PET-OMAD-S (machine-learned potential) run on Mg2SnSiO6 (space group C2/m) (remark: doubtful: the cell and its end members may not have kept one structure) finished: MgSiO3–MgSnO3 mixing energy (Cmcm endmembers as reference) = 46.21 meV/atom